DFT results

We ran PBEsol on Mn at the Cu(111)/3C-SiC(111) coincidence interface with Si-terminated SiC (A = 0.72 nm² per solute, coincidence lattice of 13:9 surface meshes, azimuthal rotation 13.9°, SiC strained by -1.4% and -1.4%) (remark: the same calculation in r2SCAN missed its lab check; an idealized interface, with no sites tried inside the SiC; the conductor would break within itself first; includes a transfer of charge that parted faces wouldn't have) and found that its Rice-Wang change in cleavage work per impurity atom (negative when embrittling), impurity left on the SiC side of the cleaved interface is 0.04 eV. We ran r2SCAN+rVV10 on the etch step (*Si)2GeF2 + HF(g) + H2O(g) → (*Si)GeF3 + *SiH + H2O(g) (HF breaking the Ge-Si back bond, with H2O as the proton's relay; once the site has reacted with 1 HF) on Si0.5Ge0.5(100)-(2×1), with one H on each dimer atom (at a site where one Ge atom starts bonded to F at 1.74, F at 1.76, Si at 2.39, Si at 2.39 Å, 1.22 nm² cell) (remark: this method missed its lab check on barriers; a lower path may exist; one random arrangement of the alloy) and found that its E(TS) − E(adsorbed state) is 1.83 eV, its transition-state energy relative to the separated reactants is 0.79 eV and its E<sub>TS</sub> − E<sub>products</sub>(ads) is 1.26 eV. When the band of the Si-H stretch of SiH bonded to three Si (5 modes per cell) at the reacting site before the step Si-H* + MoO2Cl2 → Si-MoO2Cl* + HCl on Si(110) with each topmost Si atom capped by a single H (1.3 nm² surface cell) is calculated with r2SCAN+rVV10 (remark: not checked against measurements; this method's intensities are noisy on Si and Ge, and weak ones by twofold or more), the infrared intensity per cell for polarization perpendicular to the surface is 50 km/mol. We ran r2SCAN+rVV10 on La-substituted wurtzite GaN (25% cation-site substitution) (cell and ions relaxed to zero stress, single Ga<sub>36</sub>La<sub>12</sub>N<sub>48</sub> SQS cell) (remark: not checked against measurements) and found that its longitudinal wave velocity along the c axis at constant electric displacement is 6.35 km/s. When the Ni<sub>Ga</sub> defect in cubic gallium arsenide (spin magnetic moments of 3 and 2 μB in charge states 0 and -1, respectively) is calculated with r²SCAN (remark: such values missed their lab check), the FWHM at 0 K of the luminescence from electron capture by a centre of charge 0 is 0.10 eV and the emission FWHM at 0 K for hole capture in charge state -1 is 0.10 eV. When the SiO<sub>2</sub>/4H-SiC(1-100) interface with one nearby Si atom replaced by C (1.1 Å into the 4H-SiC from interface 1, at a site bonded to 3 C + 1 O) is calculated with HSE06 (remark: one site in one model; shallow levels aren't counted; includes a wider rearrangement of the stack; its rebonding leaves an atom further out short of a bond), the equilibrium charge state for E<sub>F</sub> = E<sub>VBM</sub> of 4H-SiC is 2 e and the most stable charge state when E<sub>F</sub> lies at the CBM of 4H-SiC is 0.00 e. We ran PBEsol + a Boltzmann size-effect model on Heusler LiAg<sub>2</sub>In (monocrystalline, zero surface specularity, mean over crystallographic orientations) (remark: not checked against measurements; its bulk resistivity comes from a calculation that missed its lab check) and found that its electrical resistivity at T = 295 K for a square cross-section interconnect line with 5 nm width is 24.8 μΩ cm, its electrical resistivity at T = 295 K for a square cross-section interconnect line with 10 nm width is 15.8 μΩ cm, its electrical resistivity at T = 295 K for a square cross-section interconnect line with 20 nm width is 11.2 μΩ cm and its electrical resistivity at T = 295 K for a square cross-section interconnect line with 50 nm width is 8.47 μΩ cm. We ran transition-state theory on r2SCAN+rVV10 on the reaction MoOCl4 → MoOCl3* + Cl* at a full inhibitor layer of acetic acid (bound by AcOH → C2H3O2* + ½ H2; 7.4 per nm²), less one molecule per cell, on bare W(110) surface (in-plane cell area 1.48 nm², pressure of the gas 10 Pa) (remark: not checked against measurements; each molecule is taken to wait as the bound ion; the adsorbed precursor is ionized, so this holds only at about one per cell; the inhibitors move aside, over an unknown barrier; the top may be a constrained point on the way into the layer; with estimated vibrations) and found that its Arrhenius activation energy of the reaction from the adsorbed state at 400 °C is 1.49 eV, its log₁₀ of the Arrhenius prefactor for the surface reaction starting from the adsorbed state, in s⁻¹, at 400 °C is 11.8, its log10 of the rate constant from the adsorbed state in s⁻¹ at 400 °C is 0.7 and its base-10 logarithm of the per-site forward rate in s⁻¹ at 400 °C, assuming no reverse reaction is 0.7.